Calculated properties

HSE06 hybrid DFT predicts that the (110) face of CdMgSSe (space group P4/mmm) (13.6 Å film) has a calculated smallest direct gap of 1.617 eV.